First-principles data

boron nitride (BN) [No. 216], O<sub>N</sub>-v<sub>B</sub>, defect charge +1, electron spin 3/2, point symmetry close to C_3v by PBEsol on HSE06 geometries (remark: a state with opposed spins is lower; not HSE06's ground state) → combined contribution of all boron atoms to the net spin magnetisation 0.08 electrons, combined contribution of all nitrogen atoms to the net spin magnetisation 2.87 electrons, combined contribution of all oxygen atoms to the net spin magnetisation 0.06 electrons